First-principles data

Calculations on BaMgPH (P63mc) (-2% biaxial strain in the (0001) plane) with PBEsol+D3(BJ)+SOC yield a total energy per atom referenced to zero strain of 6.113 meV/atom and an average in-plane stress (tensile positive) of -2.334 GPa.

With r2SCAN+D3(BJ), we obtain for Sr2H4SeS3 (Cm) (-2% uniaxial strain parallel to [001]) a total energy per atom referenced to zero strain of 0.546 meV/atom and a uniaxial stress (+ tensile, − compressive) of -0.369 GPa.